Calculated properties

Crystal	System	Theory	Shortest bond from adsorbate N to surface Cu [Å]
NEtMe2 adsorbed on bare Cu(111)	coverage 1.14 per nm², intact	rev-vdW-DF2	2.28